Computed values

[r²SCAN] Ca8N4Pt in F-43m: electron density of states mass = 8.5 m_e, effective density of conduction states at 300 K = 6.2e+20 per cm³, distance to the next conduction band = 0.00 eV, hole mass = 0.83 m_e, hole density of states mass = 0.66 m_e, effective density of valence states at 300 K = 1.3e+19 per cm³
[r2SCAN+U] O8PuS2 in R3: magnetic moment = 0.36 μB/atom
[r²SCAN] P3PdSr2Zn2 in P6_3/mmc: plasma frequency = 2.97 eV, rms Fermi velocity = 7.34 ×10⁵ m/s, resistivity times mean free path = 46.6 ×10⁻¹⁶ Ω m², lowest plasma frequency = 0.20 eV, highest plasma frequency = 3.64 eV, resistivity times mean free path along best axis = 31.1 ×10⁻¹⁶ Ω m²
[r²SCAN] LaSc2Y2 in P4/mbm: interband ε2 (0.5 eV) = 59, interband ε2 (0.75 eV) = 29, interband ε2 (1 eV) = 29, interband ε2 (1.25 eV) = 32, interband ε2 (1.5 eV) = 32, interband ε2 (2 eV) = 22
[r2SCAN+U+rVV10] Cl4I2MoRb2 in I4/mmm: electron mass (in the ab plane) = 2.0 m_e
[r²SCAN] Ca4Th3PuN8 in R-3m: magnetic moment = 0.25 μB/atom
[r²SCAN] Fe8InTa3 in P3m1: log moment slope with log volume = 1.28, hydrostatic bulk modulus = 174 GPa
[r²SCAN] Sc2RuGaC in P4/mmm: states at the Fermi level per eV per atom of its element (Sc 3d) = 0.48, states at the Fermi level per eV per atom of its element (Ru 4d) = 0.77, states at the Fermi level per eV per atom of its element (Ga 4s) = 0.065, states at the Fermi level per eV per atom of its element (Ga 4p) = 0.32, states at the Fermi level per eV per atom of its element (C 2p) = 0.16
[r²SCAN] manganese aluminum germanide (MnAlGe) in Cm: shear modulus = 67.5 GPa, Young's modulus = 159 GPa, Poisson ratio = 0.18, density = 6.02 g/cm³, hydrostatic bulk modulus = 80.4 GPa, universal anisotropy index = 1.2 [experiment: MnAlGe (tetragonal, P4/nmm): density = 5.65 g/cm³]
[r²SCAN] InNb2Ti2 in C2/m: calculated band gap = 0.00 eV
[r²SCAN] Ag4Au4Ba3 in Immm: states at Fermi level with spin-orbit coupling = 0.31 per eV per atom
[r²SCAN] Ta8NbW2 in C2/m: elastic constant (C11) = 311 GPa, elastic constant (C12) = 172 GPa, elastic constant (C13) = 166 GPa, elastic constant (C22) = 306 GPa, elastic constant (C23) = 165 GPa, elastic constant (C33) = 319 GPa
[r²SCAN] Gd2In in P63/mmc: site moments (In) = -0.14 μB
[r²SCAN] AlCoLa2Mg in P4/mmm: reflectance (450 nm) = 55 %, reflectance (550 nm) = 57 %, reflectance (633 nm) = 58 %, reflectance (650 nm) = 60 %
[r2SCAN+rVV10] BiCaY in I4/mmm: magnetisation = 0.082 T, spin polarisation at Fermi level = 56 %
[r²SCAN] MgO8Ru2Tl in C2/m: magnetisation = 0.18 T, spin polarisation at Fermi level = 100 %
[r²SCAN] BaFeH8Mg2 in P-3m1: quadrupole coupling size (Mg) = 2.05 MHz, highest NQR line (Mg) = 0.615 MHz, field gradient Vzz (Fe) = -0.57 ×10²¹ V/m², field gradient's asymmetry (Fe) = 0.00
[r²SCAN] La6AgIn in I4/mmm: resistivity times mean free path along worst axis = 24.9 ×10⁻¹⁶ Ω m²
[r²SCAN] Al2GeS4 in C2/m: elastic constant (C44) = 29.4 GPa, elastic constant (C55) = 39.9 GPa, elastic constant (C66) = 50.9 GPa, elastic constant (C15) = 6.0 GPa, elastic constant (C25) = -14.9 GPa, elastic constant (C35) = -9.8 GPa
[r2SCAN + spin-orbit coupling] Br6CsIn2Rb3 in C2/m: valence spin splitting = 0.00 meV, valence spin splitting coefficient α = 0.00 eV Å, conduction spin splitting = 0.00 meV, conduction spin splitting coefficient α = 0.00 eV Å
[r2SCAN+rVV10] LaAuTe2 in P-421m: field gradient Vzz (La) = -8.09 ×10²¹ V/m², field gradient's asymmetry (La) = 0.65, quadrupole coupling size (La) = 40.3 MHz, highest NQR line (La) = 8.26 MHz, field gradient Vzz (Te) = 33.0 ×10²¹ V/m², field gradient's asymmetry (Te) = 0.86
[r²SCAN] B2BaLaPt8 in P6/mmm: mean Bader basin volume (Ba) = 22.5 Å³, mean Bader basin volume (La) = 18.9 Å³, mean Bader basin volume (Pt) = 18.8 Å³, mean Bader basin volume (B) = 6.3 Å³
[r²SCAN] Y6HfS8 in Fm-3m: shear modulus = 52.8 GPa, Young's modulus = 132 GPa, Poisson ratio = 0.25, density = 4.90 g/cm³, hydrostatic bulk modulus = 88.9 GPa, universal anisotropy index = 1.3
[r2SCAN+U] F9Fe3Tl in Amm2: field gradient Vzz (Tl) = 4.71 ×10²¹ V/m², field gradient's asymmetry (Tl) = 0.82